DFT results

Calculations on Cu2MgSiO4 (P-3m1) (2 GPa) with DFT (PBE) yield an atomic volume of 10.9 Å^3/atom.